{"formula": "B1 MgO", "case": "Zn in an interstitial position, with 1 × 10²⁰ cm⁻³ of charge-neutral defects", "xc": "r2SCAN + T-matrix and Boltzmann transport", "remark": "this method missed its lab check", "mean phonon-defect scattering rate (2 THz) [ns⁻¹]": 8.9, "mean phonon-defect scattering rate (3 THz) [ns⁻¹]": 440, "mean phonon-defect scattering rate (4 THz) [ns⁻¹]": 160, "mean phonon-defect scattering rate (6 THz) [ns⁻¹]": 280, "mean phonon-defect scattering rate (8 THz) [ns⁻¹]": 300, "mean phonon-defect scattering rate (12 THz) [ns⁻¹]": 310}
{"formula": "bixbyite In2O3", "sg": "Ia-3", "case": "Na on In's site, C2-symmetric In site, charge -2, no free-carrier scattering, 1e20 defects/cm³", "xc": "HSE06 (partly with r2SCAN force constants) + T-matrix and Boltzmann transport", "remark": "the same calculation in r2SCAN missed its lab check on dopants that give free carriers; the defect's scattering is probably a little low; the change in the bonds probably reaches beyond the atoms calculated", "mean phonon-defect scattering rate (0.5 THz) [ns⁻¹]": 0.026, "mean phonon-defect scattering rate (1 THz) [ns⁻¹]": 0.36, "mean phonon-defect scattering rate (1.5 THz) [ns⁻¹]": 1.7, "mean phonon-defect scattering rate (2 THz) [ns⁻¹]": 5.0, "mean phonon-defect scattering rate (3 THz) [ns⁻¹]": 24, "mean phonon-defect scattering rate (4 THz) [ns⁻¹]": 60}
{"formula": "rutile SnO2", "sg": "P42/mnm", "case": "interstitial Ni, charge +2, 2 unpaired electrons, no free-carrier scattering, 1e20 defects/cm³", "xc": "PBEsol (partly with r2SCAN force constants) + T-matrix and Boltzmann transport", "remark": "the same calculation in r2SCAN missed its lab check on dopants that give free carriers; the defect's scattering is probably a little low; leaves out scattering by the defect's spin or reorientation", "mean phonon-defect scattering rate (1.5 THz) [ns⁻¹]": 2.3, "mean phonon-defect scattering rate (2 THz) [ns⁻¹]": 9.5, "mean phonon-defect scattering rate (3 THz) [ns⁻¹]": 75, "mean phonon-defect scattering rate (4 THz) [ns⁻¹]": 89, "mean phonon-defect scattering rate (6 THz) [ns⁻¹]": 110, "mean phonon-defect scattering rate (8 THz) [ns⁻¹]": 140}
{"formula": "β-Si3N4", "sg": "P63/m, No. 176", "case": "substitutional S on the N site, N site at Wyckoff 2c (3-fold axis), q = -1, without phonon–carrier scattering, defect density 1e20 cm⁻³", "xc": "HSE06 (partly with r2SCAN force constants) + T-matrix and Boltzmann transport", "remark": "the same calculation in r2SCAN missed its lab check on dopants that give free carriers; the defect's scattering is probably a little low; this method makes the pure crystal's conductivity far too high", "mean phonon-defect scattering rate (2 THz) [ns⁻¹]": 0.58, "mean phonon-defect scattering rate (3 THz) [ns⁻¹]": 7.7, "mean phonon-defect scattering rate (4 THz) [ns⁻¹]": 12, "mean phonon-defect scattering rate (6 THz) [ns⁻¹]": 180, "mean phonon-defect scattering rate (8 THz) [ns⁻¹]": 170, "mean phonon-defect scattering rate (12 THz) [ns⁻¹]": 140}
{"formula": "wurtzite ZnO", "sg": "P63mc", "case": "N on O's site, charge +1, 2 unpaired electrons, no free-carrier scattering, 1e20 defects/cm³", "xc": "HSE06 (partly with r2SCAN force constants) + T-matrix and Boltzmann transport", "remark": "the same calculation in r2SCAN missed its lab check on dopants that give free carriers; the defect's scattering is probably a little low; leaves out scattering by the defect's spin or reorientation; from a small supercell, whose images affect the defect strongly; the longest shear waves are probably too slow", "mean phonon-defect scattering rate (0.5 THz) [ns⁻¹]": 0.64, "mean phonon-defect scattering rate (1 THz) [ns⁻¹]": 12}
{"formula": "3C-SiC", "sg": "F-43m", "case": "Y on Si's site, charge +1, 2 unpaired electrons, no free-carrier scattering, 1e20 defects/cm³", "xc": "PBEsol (partly with r2SCAN force constants) + T-matrix and Boltzmann transport", "remark": "the same calculation in r2SCAN missed its lab check on dopants that give free carriers; the defect's scattering is probably a little low; leaves out scattering by the defect's spin or reorientation; from a small supercell, whose images affect the defect strongly", "mean phonon-defect scattering rate (2 THz) [ns⁻¹]": 5.5, "mean phonon-defect scattering rate (3 THz) [ns⁻¹]": 140, "mean phonon-defect scattering rate (4 THz) [ns⁻¹]": 470, "mean phonon-defect scattering rate (6 THz) [ns⁻¹]": 76, "mean phonon-defect scattering rate (8 THz) [ns⁻¹]": 120, "mean phonon-defect scattering rate (12 THz) [ns⁻¹]": 98}
{"formula": "zinc-blende AlSb", "case": "substitutional Hf on the Al site, charge state +1, free-carrier scattering neglected, defect concentration 1 × 10²⁰ cm⁻³", "xc": "r2SCAN + T-matrix and Boltzmann transport", "remark": "this method missed its lab check on dopants that give free carriers; the defect's scattering is probably a little low", "mean phonon-defect scattering rate (0.5 THz) [ns⁻¹]": 0.25, "mean phonon-defect scattering rate (1 THz) [ns⁻¹]": 9.3, "mean phonon-defect scattering rate (1.5 THz) [ns⁻¹]": 160, "mean phonon-defect scattering rate (2 THz) [ns⁻¹]": 81, "mean phonon-defect scattering rate (3 THz) [ns⁻¹]": 52}